Computed values

compound; space group; theory; wavelength (dip in reflectance) [nm]; reflectance (dip in reflectance) [%]
Fe6RhPt intermetallic; P4/mmm, no. 123; r²SCAN; 420; 51
VRuBi intermetallic; P4/nmm, no. 129; r²SCAN+rVV10; 670; 54
CaMgIn intermetallic; P63/mmc, no. 194; r²SCAN; 460; 45
Mo2AlC MAX phase; -; r²SCAN; 490; 32
Zn2Ga8Al intermetallic; C2/m, no. 12; r²SCAN; 670; 74
Sr3Ga4Sn4 intermetallic; Immm, no. 71; r²SCAN; 690; 47
strontium palladium germanide Sr2Pd2Ge3; Cmcm, no. 63; r²SCAN; 610; 38
scandium magnesium zirconium nitride Sc2MgZrN; P4/mmm, no. 123; r²SCAN; 580; 41